Computed values

| compound | symmetry | system | functional | result |
|---|---|---|---|---|
| LaEuAg2Cu2Ge4 | C222 | on the lattice of SrEuAg2Cu2Ge4 | r2SCAN | density of states within about 0.2 eV of the Fermi level 0.593 states/eV per atom; spin polarisation near the Fermi level 53.46 %; largest spin moment on one atom 6.829 μB |
| YHf4Fe5 | P4/mmm | - | r2SCAN | density of states within about 0.2 eV of the Fermi level 0.240 states/eV per atom |